Calculated properties

r2SCAN+rVV10 run on self-supporting (110)-cut sheet of orthorhombic HfO2 (polar space group Pmn2_1, No. 31) made up of 2 layers of cations, indexed on a 3.4 × 5.1 × 3.8 Å cell, bare (remark: not checked against measurements) finished: specific surface energy (mean of both faces) = 1.62 J m-2, E_rel (reference: bulk monoclinic P21/c) = 1287.5 meV per cation, energy of the parent bulk crystal relative to the bulk monoclinic (P21/c) phase = 109.9 meV per cation, vacuum-level difference ΔE_vac between the two sides (absolute value) = 0.00 eV